Calculated properties

With optB86b-vdW, we obtain for an ultrathin sheet of GeBi2Te4 (R-3m) (1L) a formation energy from the elements of -0.15 eV atom⁻¹. Calculations on an ultrathin sheet of CdMnBr4 with PBEsol yield a largest local spin magnetic moment μ_spin of 4.400 Bohr magnetons. With PBEsol, we obtain for Mg5AgAuZn5 (Pm) a formation energy referenced to the Pm phases of Mg5Ag2Zn5 and Mg5Au2Zn5 of -5.418 meV per atom. Calculations on tetragonal hafnium oxide with MACE-MPA-0 (machine-learned potential) yield a formation energy from the elements of -3.69 eV atom⁻¹. Experimentally, HfO2 (phase not stated) has a formation enthalpy of -271 kcal/mol, or -3.92 eV/atom (298 K). With PBE, we obtain for a (11-20) film of HfWC (about 8 Å thick, with V for the outermost Hf) a D(E) averaged from about 0.2 eV below to about 0.2 eV above EF of 0.744 states/eV per atom, an electron spin polarization in an energy window around EF of -3.94 % and a largest local spin magnetic moment μ_spin of 0.764 Bohr magnetons. With HSE06, we obtain for Na6SbBi (P-6m2) a calculated Eg of 0.57 eV. Calculations on the point defect H_{i} (q = 0) in hcp magnesium (P63/mmc) (36-atom simulation cell, with respect to the elemental phases) with PET-MAD-S 1.6 (machine-learned potential) yield a formation energy E_f of 0.08 eV. With AM05, we obtain for Tl2ZnI2Cl2 (P21) an electron band mass of 0.63 mₑ. With r²SCAN, we obtain for the point defect S_{i} (q = 0) in rock salt gadolinium monosulfide (supercell size: 32 atoms, chemical potential limit: Gd-rich) (remark: not the ground state) a formation energy E_f of 5.79 eV. Calculations on Ga6PN5 (P31m) with PBE (remark: doubtful) yield a mean clamped-ion dielectric constant of 7.182 and a n∞ (orientational average) of 2.680. Calculations on Ta substituting for Mo in a sheet of WMoTe4 (1 in 6) with PBE yield a work function φ of 4.53 eV. Calculations on La3SeS2 (Immm) with PET-OMAD-S (machine-learned potential) yield a volume of 25.5 Å3/atom. Calculations on the (11-20) surface of O3-type NaCrS2 (R-3m) (5.3 Å film) with r²SCAN yield a mean nearest-neighbor separation of 2.412 Å, a film thickness measured between the outermost atomic centers of 4.184 Å and a min. internuclear distance of 2.244 Å. With RPBE, we obtain for MgCdZn2Ge2O8 (Imm2) (remark: doubtful: it includes the strain energy of another functional's geometry) a formation energy from the elements of -1.45 eV atom⁻¹. Calculations on CsEuSi4 (Pmmm) with PBEsol yield a D(E) averaged from about 0.4 eV below to about 0.4 eV above EF of 1.412 states/eV per atom, an electron spin polarization in an energy window around EF of 74.96 % and a largest local spin magnetic moment μ_spin of 6.627 Bohr magnetons. Calculations on Tl3Ag (Fm-3m) with PBEsol yield a calculated Eg of 0.00 eV. With PBEsol, we obtain for LaAc3 (Pm-3m) a bulk modulus B0 of 27 GPa. With HSE06@PBE, we obtain for GaAlN2(11-20) surface (P3m1) (film thickness 7.9 Å) a calculated Eg of 3.27 eV. Calculations on MgZnSi2O6 (R3) with HSEsol yield a calculated Eg of 6.23 eV. With LDA, we obtain for cubic V4GaS8(001) surface (film thickness 4.8 Å) (remark: doubtful) a work function φ of 5.35 eV. With TPSS, we obtain for NbSiC2 (P63mc) a D(E) averaged from about 0.4 eV below to about 0.4 eV above EF of 0.386 states/eV per atom. With MACE-MPA-0 (machine-learned potential), we obtain for the point defect Ge_{Si} (site 1 of 2) in HfZrSi2O8 (I-4) (sublattice concentration 1/4) an energy of substitution of 3.15 eV. Calculations on an ultrathin sheet of NbW3S5Se3 (Cm) (1L) with PBE+D3(BJ) yield a formation energy from the elements of -0.74 eV atom⁻¹. Calculations on Ca8SCl15 (Cm) (close pair) with LDA (remark: doubtful: it includes the strain energy of another functional's geometry) yield an energy change ΔE on forming the pair from isolated defects of -2.378 eV.